Simulation summary

1. 47.6Nb2O5·42.9Ta2O5·9.5HfO2 glass: r2SCAN meta-GGA (remark: a learned potential made the glass) static dielectric constant 18.8